First-principles data

CrK3Sc3Te8 (space group No. 166)
functional: r2SCAN+rVV10
minimum Cr–Te interatomic distance: 2.81 Å
minimum Sc–Te interatomic distance: 2.91 Å
minimum K–Te interatomic distance: 3.45 Å

LaMoO8P2 (space group No. 164)
functional: r2SCAN+U
minimum P–O interatomic distance: 1.52 Å
minimum Mo–O interatomic distance: 2.10 Å
minimum La–O interatomic distance: 2.57 Å

Co2La5Mg (space group No. 71)
functional: r²SCAN
minimum La–Co interatomic distance: 2.70 Å
minimum La–Mg interatomic distance: 3.63 Å

AlAuSrZn2 (space group No. 44)
functional: r²SCAN
shortest Zn–Zn bond length: 2.56 Å
minimum Au–Al interatomic distance: 2.59 Å
minimum Sr–Zn interatomic distance: 3.34 Å